According to r²SCAN+U, spinel zinc cobaltite has a m_e* of 0.96 m_e. At the r2SCAN level, ErNdLi2Se4 (No. 10) shows a m_e* of 0.47 m_e. At the r²SCAN+rVV10 level, AlGaMgSe4 (No. 82) shows a m_e* of 0.26 m_e. According to r2SCAN, La2PbCaO6 (No. 146) has a m_e* of 0.89 m_e. According to r2SCAN, CaKCsH4 (No. 107) has a m_e* of 0.85 m_e. According to r2SCAN, WCa2Na2O6 (No. 12) has a m_e* of 2.90 m_e. At the r²SCAN+U level, NpNiNa2O6 (No. 139) shows a m_e* of 1.70 m_e. According to r²SCAN+rVV10, PuScRb2S4 (No. 10) has a m_e* of 10.00 m_e. At the r2SCAN level, Al4HgO7 (No. 15) shows a m_e* of 0.50 m_e. At the r²SCAN+U+rVV10 level, MnTl2Cl2F2 (No. 139) shows a m_e* of 0.54 m_e. At the r2SCAN level, Mg2In3VS8 (R-3m) shows a m_e* of 5.80 m_e. According to r²SCAN+rVV10, C14H20O3 (No. 2) has a m_e* of 19.00 m_e.